Calculated properties

[r²SCAN] CsBa₂LaNi₈P₈ (P4/nmm): rms electron velocity at the Fermi level = 4.67 10⁵ m/s, a-axis plasma frequency = 5.08 eV, ωp,b = 5.08 eV, unscreened plasma frequency along c = 0.37 eV, ωp,mid/ωp,min = 13.7
[r2SCAN+U] MnTiVO₄ (P4₁22): formation enthalpy = -2.7 eV/atom
[r2SCAN+U] Cu₂NiGeO₄ (P2/m), temperature: 300 (remark: without scattering by spins): maximum directional κL at 300 K from the r2SCAN+U phonon Boltzmann transport equation = 40.09 W/m·K, average κL at 300 K without isotope scattering (r2SCAN+U, phonon BTE) = 26.27 W/m·K, lattice thermal conductivity along the a axis at 300 K from the Boltzmann transport equation with r2SCAN+U = 16.87 W/m·K, lattice thermal conductivity along the b axis at 300 K (BTE, r2SCAN+U) = 19.80 W/m·K, r²SCAN+U Boltzmann transport lattice thermal conductivity κ_lat along [001] at 300 K = 37.73 W/m·K
[r²SCAN] Be6TiGe2O12 (P-1): calculated density = 3.62 g/cc, E_hull (compound itself excluded from the hull) = 29 meV per atom, E_coh = 5.95 eV/atom
[Boltzmann equation in PET-MAD, on a structure that the potential relaxed and DFT didn't] Mg8HgV6O24 (I-4), temperature: 300: coherence fraction κC/κL at 300 K (MLIP, BTE) = 24.01 %, four-phonon scattering fraction for heat-carrying phonons at 300 K (BTE, MLIP) = 4.2 %, phonon MFP at 50% of cumulative κL at 300 K from the Boltzmann transport equation with an MLIP = 28.6 nm, BTE-calculated a-axis lattice thermal conductivity κL at T = 300 K using a machine learning potential (MLP) = 3.46 W/m·K, lattice contribution to the thermal conductivity along b at 300 K (Boltzmann transport, ML interatomic potential) = 3.46 W/m·K, κph ∥ c (300 K, BTE, ML potential) = 2.37 W/m·K
[r²SCAN] KSrNi2H6 (Fm-3m): largest atomic magnetic moment = 0.76 μ_B, magnetic polarization J = 0.00 T, spin polarization ratio at the Fermi energy (absolute value) = 0.00 %, FM stabilisation energy against the most favourable competing order = -73 meV per magnetic atom
[r²SCAN] CaAuSi₃ (I4mm): shear modulus = 35 GPa, elastic modulus = 94 GPa
[r²SCAN] FePdP (Pnma): total magnetic moment per atom = 0.0 Bohr magnetons per atom
[r²SCAN] (010)-oriented Na₃YSi₆O₁₅ surface (C2/m): E_surf = 1.8 J m⁻²
[r²SCAN] BaSr₂Ge₃O₉ (P1̄), temperature: 300: κL,c(300 K) from DFT (r2SCAN) + phonon BTE = 1.55 W/m·K
[r²SCAN] K₃Co₈Te₈ (P4/mmm): formation enthalpy = -0.3 eV/atom
[the Boltzmann equation for a metal (on r2SCAN's electron-phonon coupling, with PBEsol's spin-orbit correction)] BiThTe (P4/nmm), spin-orbit: if heavy: intrinsic (phonon-limited) resistivity ρe-ph at T = 300 K (r²SCAN plus SOC correction, if any) = 30.15 μΩ-cm, electrical resistivity due to phonon scattering at 300 K in the direction of highest conductivity (r²SCAN plus any spin-orbit coupling correction) = 20.69 μΩ-cm, r2SCAN electrical resistivity anisotropy ratio (max/min, including any SOC correction) = 17.11, conduction-electron mean free path at 300 K calculated with r2SCAN plus any correction for spin-orbit interaction = 7.5 nm, τ_Drude (300 K, r2SCAN, SOC-corrected where applicable) = 11.4 fs, line resistivity at 8 nm linewidth and 300 K (square cross-section, r2SCAN with any spin-orbit coupling correction) = 40.1 μΩ-cm